Calculated properties

Compound	Space group	Theory	Remark	Highest optical phonon frequency at Γ [cm⁻¹]
TiAgGe2	P4/nmm	PBEsol	without LO-TO splitting	239
ScTeCl	Pmmn	PET-OMAD-S+D3(BJ) (machine-learned potential)	without LO-TO splitting	300
ZrSi3CGe3	P3m1	PET-OMAD-S (machine-learned potential)	without LO-TO splitting	703
TiHf3C2Te2	P-3m1	SevenNet-l3i5 (machine-learned potential)	without LO-TO splitting	581